RPBE run on S-on-Mo substitution at the tetragonal-MoSi2(110)/Ru(0001) coincidence interface, 1 solute per 1.24 nm², 7:19 surface unit cell match, twist angle 4.2°, Ru strain 1.6% and 1.3% (remark: not checked against measurements; an idealized interface, with no sites tried inside the Ru) finished: impurity segregation energy at the most favourable site with respect to a substitutional lattice site in bulk MoSi2 (negative = exothermic) = -2.94 eV
r²SCAN run on Ru occupying Mo sites at the coincidence-lattice interface of tetragonal MoSi2(110) against Ti-terminated TiN(111), substitutional at the Mo site under greatest compression, 0.71 nm² per solute, 4:9 supercell matching, rotation 0.1°, in-plane strain in TiN of 0.9% and 0.6% (remark: not checked against measurements; an idealized interface, with no sites tried inside the TiN) finished: energy change on moving the solute from a substitutional site in bulk MoSi2 to the segregation site = -0.12 eV
r²SCAN run on As replacing Si at the coincidence interface between tetragonal MoSi2 (110) and β-phase Si3N4 (0001), substitutional at the Si site under greatest compression, 0.53 nm² per solute, 3:1 supercell matching, rotation 29.9°, in-plane strain in Si3N4 of 3.1% and 2.8% (remark: not checked against measurements; an idealized interface, with no sites tried inside the Si3N4) finished: energy change on moving the solute from a substitutional site in bulk MoSi2 to the segregation site = 0.20 eV